Task: estimate the ωB97M-V/SMD//B3LYP-D4 with no outer waters and a literature proton hydration energy result for the aqueous equilibrium [Ce(C2HO4)(H2O)8]³⁺ ⇌ [Ce(C2O4)(H2O)6]²⁺ + 2 H2O + H⁺ (ligand, in any protonation state: oxalate) (remark: this method missed its lab check; the method's mean absolute error on like measurements is 4.1 log units).
Answer: pKa value at 25 °C -13.4 and standard-state reaction Gibbs free energy (25 °C) -76.6 kJ/mol

Task: estimate the r2SCAN+rVV10 result for a surface Ta atom (bonded to 10 Ta, and to Si of the adsorbate; level with the adsorbate-free surface's top heavy atom) beside reacted SiMe3Cl (split into C3H9Si (on Ta) and Cl (on Ta)) on pristine tantalum (110) substrate (adsorbed at an areal density of 0.81/nm²) (remark: other products may be lower).
Answer: shortest Ta-Ta bond distance 2.77 Å, maximum bond distance r_max(Ta–Ta) 3.30 Å and Ta(surface)-Si(adsorbate) bond distance 2.74 Å

Q: What does DFT-r2SCAN give for an O atom (neighbours Ga at 1.81 Å (which has 4 O), Zn at 1.90 Å (4 O), Zn at 2.00 Å (3 O); 3.02 Å from the defect) at an O vacancy (charge 0; the missing O was bonded to 2 In, 1 Ga and 1 Zn; nearest metals Zn at 1.4 Å, In at 1.8 Å, In at 2.3 Å, Ga at 2.7 Å and Ga at 3.8 Å) in a-InGaZnO (In:Ga:Zn = 2:3:1) (remark: not checked against measurements; a learned potential made the glass; with the core hole its sign may differ)?
A: The initial-state oxygen 1s core-electron binding energy minus its mean value in the film without defects is -0.17 eV and the initial-state oxygen 1s core-electron binding energy minus that of the same atom without the defect is -0.87 eV.

Task: estimate the ωB97M-V/SMD//B3LYP-D4 result for the water-phase oxidation of Si-H in the SiGe model cluster SiH(GeH3)2-H by H2O2 with HCl (microsolvated by 3 additional waters, 1 M etchant with its components preassociated, oxidation in a single step) (remark: this method missed its lab check).
Answer: E_elec(RC) rel. to isolated reactants -18.4 kJ/mol and electronic energy of the post-reaction complex with respect to the separated reactants -459.7 kJ/mol

Task: estimate the RPBE + defect scattering theory result for the O_i-V_Al complex in AlZr3 (Pm-3m) (remark: not checked against measurements).
Answer: residual resistivity increase per at.% of defects, dilute limit 13.7 μΩ cm per at.%

Q: What does HSE06 on r2SCAN geometries give for an O atom (bonded to 2 Ga and 1 Zn; 3.66 Å from the defect) at interstitial H (charge -1; as H on metal; nearest metals Zn at 1.6 Å, Zn at 1.7 Å, Zn at 2.8 Å, Ga at 3.0 Å and Zn at 3.1 Å) in a-GaZnO (Ga:Zn = 2:1) (remark: such values missed their lab check; a learned potential made the glass; usually not the lowest form at this charge)?
A: The NQCC C_Q for ¹⁷O is 5.77 MHz.

Task: estimate the DFT-HSE06 result for an N dangling bond (backed by three Ga) with added F near the interface of SiO2 on the polar faces of Al0.25Ga0.75N (1.1 Å into the Al0.25Ga0.75N from interface 2, the N face, (000-1), of Al0.25Ga0.75N against SiO2) (remark: one site in one model; the passivant doesn't stay bonded at the defect; the defect moves or rebonds away from this site; this method missed its lab check).
Answer: A_iso(14N) of the atom with the highest spin population, q = -1 39.6 MHz

Task: estimate the r2SCAN+rVV10 result for (CH3)2CHOH adsorbed on pristine Pd(111) (associative (non-dissociative) adsorption at 0.95 nm⁻²).
Answer: slab deformation energy 0.01 eV, adsorbate strain energy (distortion/interaction analysis) 0.03 eV, adsorbate-surface interaction energy E_int at the adsorbed geometry -0.99 eV and non-local dispersion part of the adsorption energy -0.40 eV

Q: What does DFT-r2SCAN give for an O atom (bonded to 3 In and 1 Ga; 2.67 Å from the defect) at an O vacancy holding one H (charge +1; as H on metal; the missing O was bonded to 4 In; nearest metals In at 2.2 Å, In at 2.2 Å, In at 2.4 Å, In at 2.6 Å and In at 3.6 Å) in a-InGaO (In:Ga = 2:1) (remark: not checked against measurements; a learned potential made the glass; without the cell's charged background, about 0.2 eV higher per unit of positive charge; with the core hole its sign may differ)?
A: The initial-state oxygen 1s core-electron binding energy minus its mean value in the film without defects is 0.45 eV and the initial-state oxygen 1s core-electron binding energy minus that of the same atom without the defect is 0.30 eV.

Task: estimate the DFT-r2SCAN result for a Ga atom (bonded to 4 O; 3.94 Å from the defect) at an O vacancy holding one H (charge +1; as H on metal; the missing O was bonded to 3 Ga; nearest metals Ga at 1.6 Å, Ga at 2.0 Å, Ga at 3.0 Å, Ga at 3.1 Å and Zn at 3.3 Å) in a-GaZnO (Ga:Zn = 5:1) (remark: not checked against measurements; a learned potential made the glass; includes a lasting rearrangement of the glass; without the cell's charged background, about 0.2 eV higher per unit of positive charge; with the core hole its sign may differ).
Answer: initial-state gallium 1s core-electron binding energy minus its mean value in the film without defects 0.02 eV and initial-state gallium 1s core-electron binding energy minus that of the same atom without the defect -0.11 eV

Q: What does r2SCAN+rVV10 give for polar orthorhombic (Pca21) Hf0.5Zr0.5O2 (film orientation (011), biaxial strain +2%, one Hf16Zr16O64 SQS, switching path: uniform, via tetragonal) (remark: not checked against measurements; the tetragonal structure is distorted)?
A: The energy barrier to polarisation reversal, ΔEb is 59.9 meV per formula unit, the spontaneous polarisation along c, taken as half the switched charge is 48.1 μC/cm² and the out-of-plane Ps is 33.3 μC/cm².

Task: estimate the HSE06-D3(BJ)//r2SCAN+rVV10 result for the reaction O-H* + SnCl4 → O-SnCl3* + HCl (first ligand exchange) on hydroxylated α-cristobalite SiO2(101) (single silanols, 4.9 OH/nm²) (simulation cell of area 1.63 nm²).
Answer: theoretical HOMO–LUMO gap of the thin slab before reaction (including surface states) 7.75 eV, highest occupied level of the slab relative to the vacuum level before the reaction -9.19 eV, vacuum-aligned lowest empty level of the slab before the surface reaction -1.44 eV, theoretical gap between the highest occupied and lowest unoccupied levels of the reacted thin slab (surface states included, any gaseous product removed) 5.28 eV, vacuum-aligned highest occupied eigenvalue of the slab in the final state without any gas-phase product -8.81 eV and E_LUMO of the reacted slab vs. vacuum (any gas-phase product removed) -3.54 eV

Task: estimate the DFT-r2SCAN result for an O atom (bonded to 2 In and 2 Zn at 1.99 to 2.11 Å) in a-InZnO (In:Zn = 1:2) (pristine structure from quench run 6) (remark: such values missed their lab check; a learned potential made the glass; the sign means little, as η is near 1).
Answer: NQCC C_Q for ¹⁷O 2.61 MHz and asymmetry ηQ of the quadrupole coupling tensor 0.90

Q: What does transition-state theory on rev-vdW-DF2//r2SCAN+rVV10 give for the reaction H2O → OH* + H* (dissociative adsorption) on bare InP(110) (1.47 nm² cell) (remark: r2SCAN+rVV10 missed its lab check on barriers)?
A: The log k (base 10, s⁻¹) referenced to the adsorbed state, T = 300 °C is 2.3 and the log k (base 10, s⁻¹) referenced to the adsorbed state, T = 400 °C is 3.8.

Task: estimate the r2SCAN+rVV10 + harmonic transition-state theory on rescaled rev-vdW-DF2 geometries and vibrations result for outward diffusion of H at the Ru(10-11) surface (the most weakly bound atom of an adsorbed layer of 15.1 H atoms/nm² (10 per cell), with the others left on the surface, from its most stable site up to 2.15 Å deep to that on the surface, no tunneling) (remark: not checked against measurements; the saddle leads to a state with another adatom moved).
Answer: log10 k (k in s⁻¹) at 200 °C 7.5, log10 k (k in s⁻¹) at 300 °C 8.5 and log10 k (k in s⁻¹) at 400 °C 9.2

Q: What does r2SCAN+rVV10 give for wurtzite AlN alloyed with Zn and Hf at 16.7% and 16.7% of the cation sites, respectively ((0001) film biaxially strained by -2%, one Al32Zn8Hf8N48 SQS, P reversal in 48 f.u., lowest path found, path unconstrained) (remark: not checked against measurements)?
A: The energy barrier to polarisation reversal, ΔEb is 73.2 meV per formula unit.

Task: estimate the RPBE + harmonic transition-state theory on rescaled r2SCAN geometries and vibrations result for helium interstitial migration in rhodium monosilicide (Pnma) (via kick-out of Si by He, along the fastest diffusion direction, [010]) (remark: not checked against measurements).
Answer: common logarithm of the diffusion constant in m² s⁻¹ at 100 °C -17.0, common logarithm of the diffusion constant in m² s⁻¹ at 400 °C -12.1, common logarithm of the diffusion constant in m² s⁻¹ at 800 °C -9.8, apparent activation energy of the diffusion coefficient at 400 °C 0.82 eV and log10 of the diffusion pre-exponential factor D0 (m²/s) at 400 °C -5.9

Q: What does DFT-r2SCAN give for an O vacancy near the interface of monoclinic ZrO2(001) on amorphous SiO2 (d = 0.8 Å from interface 2 into the monoclinic ZrO2 layer, site with 2 Zr nearest neighbours) (remark: one site in one model; one charge is only metastable; the same calculation in HSE06 missed its lab check)?
A: The ε(0/-1) − E_VBM (monoclinic ZrO2) is 4.23 eV.

Q: What does optB86b-vdW give for a PtSe2/CuInP2Se6 heterostructure (monolayer on polar monolayer) (√3×√3 on 1×1, rotated 30°, polar layer strained to match, dipole switched from pointing away from PtSe2 to pointing toward it) (remark: not checked against measurements; sensitive to the choice of valence shells)?
A: The change in areal energy density is -0.63 meV/Å^2.

Task: estimate the DFT-r2SCAN result for B at the bcc W Σ11 (332)[1-10] symmetric tilt boundary (ground-state interstitial site, Γ = 1/0.94 atoms/nm²) (remark: this method missed its lab check).
Answer: segregation energy with respect to the interstitial solute in bulk W (negative if bound) -2.97 eV

Task: estimate the HISS result for vacant Ga site near the interface of pseudomorphic Al0.5Ga0.5N on GaN(0001) (3.6-Å depth in GaN relative to interface 1, (0001) (Ga-polar) GaN face adjoining Al0.5Ga0.5N, bonded to 4 N atoms) (remark: one site in one model; a metastable level in HSE06; the defect moves or rebonds away from this site; the same calculation in HSE06 missed its lab check).
Answer: thermodynamic charge-state transition energy (+3/+2) from the valence band top of GaN 1.40 eV

Task: estimate the rev-vdW-DF2 result for N2H4 adsorbed at Ir(111) with 2.5 nm⁻² of pre-adsorbed Me-amd (1.61 nm² cell, Me-amd: N,N'-dimethylacetamidinate) (remark: this method missed its lab check on clean surfaces).
Answer: adsorption energy (negative values indicate binding) -1.28 eV

Q: What does LAK with a full core hole on r2SCAN geometries give for an O atom (neighbours Ga at 1.81 Å (which has 4 O), Zn at 2.03 Å (4 O), In at 2.12 Å (6 O)) in a-InGaZnO (In:Ga:Zn = 1:4:1) (pristine, quenched model 6, 1 eV broadening, energies calibrated against the measured ZnO peak) (remark: such values missed their lab check; a learned potential made the glass)?
A: The photon energy at which the O K-edge absorption cross section first reaches 0.25 Mb is 531.84 eV, the O K-edge absorption centroid position in the 528–548 eV window is 538.41 eV, the O K-edge NEXAFS peak position (1st of 2) is 533.4 eV and the O K-edge photoabsorption peak location (no. 2 of 2) is 537.9 eV.

Q: What does PBE0-D3(BJ) on r2SCAN+rVV10 geometries give for one Xe atom in GeSe2 (amorphous) (remark: not checked against measurements; a learned potential made the glass; in some cells what the saddle joins is unconfirmed, or counted from a lower form of the glass, or the top is approximate, as no saddle converged)?
A: The overall permeation barrier along the optimal minimum-energy path (MEP) through the glass, referenced to the isolated gas species (5-cell median) is 1.07 eV and the 5-cell median of the bottleneck energy on the easiest diffusion path through the glass, relative to the most stable site is 1.29 eV.